wurtzite zinc(II) oxide, vacancy–N defect pair (V_O–N_O), charge +2, spin 1/2, about Cs symmetry, nucleus: Zn with 3 O at 1.95 to 1.97 Å and 1 N at 2.06 Å, 2.06 Å from the atom with the most spin, mean of 2 alike
functional: DD-PBE0 on HSE06 geometries
quadrupole coupling constant of ⁶⁷Zn: 17.4 MHz
Voronoi spin population of the atom: 0.050 electrons